germanium (space group Fd-3m) substitutionally doped with antimony to 3.4×10²⁰ atoms/cm³ (0.781 atomic percent), periodically repeated neutral dopants, lattice constants fixed at the undoped r2SCAN values, no SOC, L-point conduction band edge by TASK on r2SCAN geometries (remark: the same calculation in HSE06 missed its lab check) => rise of the absorption edge (undoped host with as many electrons in rigid bands) 0.375 eV, optical effective mass (undoped host with as many electrons in rigid bands) 0.150 m_e, unscreened plasma energy (undoped host with as many electrons in rigid bands) 1.77 eV
vacuum-separated ZrO2 (001) slab containing 12 cation planes and constructed from the non-centrosymmetric orthorhombic structure (space group Pca2_1), polar axis along c, clean surfaces, labeled by the as-cut polarization by r2SCAN+rVV10 (remark: this method missed its lab check; the film left that phase as it relaxed, and what it became depends on the search) => change from the bulk in the spacing between cation layers 7 and 8 (counted from the polarization's positive face) -8.5 %, change from the bulk in the spacing between cation layers 8 and 9 (counted from the polarization's positive face) 11.9 %, change from the bulk in the spacing between cation layers 9 and 10 (counted from the polarization's positive face) -8.8 %, change from the bulk in the spacing between cation layers 10 and 11 (counted from the polarization's positive face) 12.1 %, change from the bulk in the spacing between cation layers 11 and 12 (counted from the polarization's positive face) -10.5 %
monoclinic (P21/c) ZrO2 with Si on 6.25% of the cation sites and Ce on 6.25% of the cation sites, stress-free, one quasi-random Zr28Si2Ce2O64 cell by PBEsol (remark: the monoclinic phase is strongly distorted) => mean static permittivity (at fixed strain) 20.5, lowest principal static permittivity (at fixed strain) 18.1, middle principal static permittivity (at fixed strain) 20.4, highest principal static permittivity (at fixed strain) 23.1
SiO2/Si0.75Ge0.25(110) stack with the Si0.75Ge0.25 coherently strained to silicon, Ge atom (bonded to 3 Si at 2.42 to 2.69 Å and 1 Ge at 2.48 Å; 2.0 Å from the defect's centre; 6.2 Å into the Si0.75Ge0.25 from the interface) at a Si vacancy (charge -1; spin moment 1 μB; 4.5 Å into the Si0.75Ge0.25 from the interface) in a stack by PBEsol ΔSCF on HSE06 geometries (remark: atoms' shifts narrowly missed their lab check; one small model of the interface; the mean of any spin-split line) => core-level Ge 2p binding-energy shift (relative to the same atom without the defect) -0.27 eV
isolated neutral N–Ag diatomic system, most stable electronic state found within the spin-unrestricted approach by scalar-relativistic r2SCAN => expectation value of S² (1 Å apart) 2.00, expectation value of S² (1.1 Å apart) 2.00, expectation value of S² (1.2 Å apart) 2.01, expectation value of S² (1.3 Å apart) 2.01, expectation value of S² (1.4 Å apart) 2.01, expectation value of S² (1.5 Å apart) 2.01
zinc blende indium phosphide (space group F-43m), Ti_In by DD-RSH-CAM (remark: this method missed its lab check on levels) => emission width at 300 K (electron capture at charge +1) 0.27 eV
reaction (Cp)* → cyclo[CCHCHCHCH]* + H* on Rh(111) precovered with 4.0 CO per nm², A = 1.01 nm² by rev-vdW-DF2 (remark: not checked against measurements) => reaction energy (each species adsorbed separately) 0.82 eV
alpha-niobium dioxide, Br_O, 16f position, 3-fold Nb coordination at mean distance 2.04 Å, μi set to the elemental phases by rev-vdW-DF2 with HSE06 band edges (remark: a lower state may be missing; not converged with the cell's size; not checked against measurements) => formation energy with Fermi level in mid gap 5.07 eV, most stable charge with Fermi level in mid gap 1 e
sinoite (disilicon dinitride oxide), (C_N–V_N) defect complex, charge -1, spin 1/2, about C1 symmetry, nucleus: Si with 1 O at 1.66 Å, 1 N at 1.75 Å and 1 C at 1.76 Å, 2.99 Å from the atom with the most spin by DD-PBE0 on HSE06 geometries => net spin on the atom (in its Voronoi cell) 0.167 electrons
F dopant at the O site of amorphous Ga-Zn-O with cation ratio Ga:Zn = 5:1, O position with first-shell Ga at 1.84, 1.92, 1.96 Å in the undefected host, EF at the CB minimum, (1/2)F2 and (1/2)O2 as energy references by r2SCAN (remark: a learned potential made the glass; not checked against measurements; one site in one model) => formation energy (charge +1) -0.13 eV, formation energy (charge -1) 1.14 eV
CH3NHCHCH2* dissociation to CH3NHCCH2* + H* at the (0001) surface of cobalt by r2SCAN+rVV10//rev-vdW-DF2 (remark: not checked against measurements) => reaction energy (each species adsorbed separately) -0.08 eV
hydroxylated α-Al2O3(0001), with 15.3 bridging OH per nm², surface O atom (bonded to 2 Al, and to Ga of the adsorbate; accepting an H bond from O; level with the adsorbate-free surface's top heavy atom) beside the adsorbed product of the step O-H* + GaMe3 → O-GaMe2* + CH4, coverage 0.73 per nm² by r2SCAN on r2SCAN+rVV10 geometries (remark: the product may have lower forms) => Bader charge of O (ground state) -1.50 e, Bader charge of O (with the core hole, counting its charge) -0.88 e
GaN (space group P63mc), Sn on N's site at the I1 stacking fault on (0001), charge -1 by r2SCAN (remark: not checked against measurements) => segregation energy (on the site nearest the fault plane, negative if bound, from the side of the polar fault on which the guest's energy is lower) -0.053 eV
Ti(HN(CH3)2)CpN adsorbed on N/Ti-terminated TiN(100) by rev-vdW-DF2 => shortest bond from adsorbate Ti to surface N 2.07 Å, shortest bond from adsorbate Ti to surface Ti 2.79 Å, shortest bond from adsorbate N to surface Ti 1.87 Å, longest Ti-N bond length within the adsorbate 2.33 Å, longest C-N bond length within the adsorbate 1.49 Å, longest Ti-C bond length within the adsorbate 2.53 Å
O segregated at the Σ3 (112)[1-10] symmetric tilt grain boundary in fcc Al, Γ = 1/0.78 atoms/nm² by r2SCAN (remark: only its sign was checked against measurements) => Rice-Wang change in the work of separation per solute atom (negative if embrittling) (solute at its most stable site on either fracture surface) -0.60 eV, change in the work of separation per area (solute at its most stable site on either fracture surface) -0.12 J/m²
amorphous Ga2O3, O atom (neighbours Ga at 1.78 Å (which has 4 O), Ga at 1.78 Å (4 O); 3.63 Å from the defect) at an O vacancy (charge 0; the missing O was bonded to 3 Ga; nearest metals Ga at 1.3 Å, Ga at 1.7 Å, Ga at 2.4 Å, Ga at 3.3 Å and Ga at 3.7 Å) by r2SCAN (remark: not checked against measurements; a learned potential made the glass; with the core hole its sign may differ) => initial-state O 1s binding-energy shift (relative to its element's mean in the defect-free film) -0.95 eV, initial-state O 1s binding-energy shift (relative to the same atom without the defect) -1.20 eV